Crystal	Symmetry	System	Method	Result
trigonal Al<sub>2</sub>PbSi<sub>2</sub>O<sub>8</sub>	P-3, trigonal	-	r²SCAN	volume 13.8 Å³ per atom
hexagonal calcium oxide (CaO)	P6<sub>3</sub>/mmc, hexagonal	-	the study of doping limits (r2SCAN, against HSE06's band edges)	p-type doping limit above the valence-band top 0.06 eV; n-type doping limit below the conduction-band bottom 0.39 eV
rhombohedral AgYO<sub>2</sub>	R-3m, rhombohedral	-	HSE06	calculated band gap 2.67 eV
orthorhombic AlThBaP<sub>3</sub>	Cmcm, orthorhombic	-	DD-r2SCANH with spin-orbit coupling	excess of the least direct gap over the band gap by DD-r2SCANH 0.17 eV
Ba2AlTaO6	Fm-3m	-	r²SCAN	energy of formation -3.31 eV per atom
Al18AsN17	Pmc21	neutral N vacancy	r²SCAN	change of the net moment by a vacancy 1 μB
Ba23Sr6CuO30	P1	-	r²SCAN	bulk modulus 73 GPa
trigonal Cd<sub>2</sub>SrAs<sub>2</sub>	P-3m1, trigonal	-	r2SCAN+rVV10	density 6.04 g/cm³; energy above competing phases -92 meV/atom; cohesive energy 2.93 eV/atom
triclinic In<sub>8</sub>Ag<sub>8</sub>AsTe<sub>7</sub>S<sub>7</sub>At	P1, triclinic	-	HSEsol	density 5.80 g/cm³; energy above competing phases 44 meV/atom
ThPt3Be2	P6/mmm	-	r²SCAN	energy of formation -1.00 eV per atom
cubic RhFe<sub>6</sub>NiSr<sub>8</sub>O<sub>24</sub>	Pm-3m, cubic	-	r²SCAN	volume 11.3 Å³ per atom
NaSbTe2	C2/c	-	r2SCAN+rVV10	bulk modulus 20 GPa
rhombohedral WTi<sub>2</sub>B<sub>7</sub>	R-3m, rhombohedral	-	r²SCAN	energy of formation -0.76 eV per atom
Li2Zn5TiS8	P-4	-	r²SCAN	energy of formation -1.12 eV per atom
monoclinic Al<sub>4</sub>Re<sub>7</sub>Mo	P2/m, monoclinic	-	r²SCAN	volume 14.3 Å³ per atom
CaTi2Ta4N10	Cm	-	r²SCAN	volume 12.1 Å³ per atom